Simulation summary

* pre-reactive complex for the protonolysis reaction Sn(CH3)(OH)3 + H2O → Sn(OH)4 + CH4 in the gas phase, 2S+1 = 1: PW6B95-D3(BJ)//ωB97X-D3(BJ) (remark: not checked against measurements) ΔH_298 with respect to the isolated reactants -37.3 kJ mol⁻¹
* reactant complex of the gas-phase protolysis Cu(iPr-amd) + CH3CH(CH3)OH → Cu(CH3CH(CH3)O) + HiPr-amd, singlet; HiPr-amd: N,N'-diisopropylacetamidine, iPr-amd: N,N'-diisopropylacetamidinate: PW6B95-D3(BJ)//ωB97X-D3(BJ) (remark: not checked against measurements) ΔH_298 with respect to the isolated reactants -86.1 kJ mol⁻¹
* intermediate formed when AlF3 undergoes gas-phase ligand exchange with Ga(CH3)3 to yield Al(CH3)F2 and Ga(CH3)2F, singlet state, old and new bonds both present: r2SCAN-D4//ωB97X-D3(BJ) (remark: not checked against measurements) ΔH_298 with respect to the isolated reactants -127.5 kJ mol⁻¹
* the reactant complex of the gas-phase protolysis Al(NH2)Cl2 + NH3 → Al(NH2)2Cl + HCl, singlet: r2SCAN-D4//ωB97X-D3(BJ) (remark: not checked against measurements) ΔH_298 with respect to the isolated reactants -130.4 kJ mol⁻¹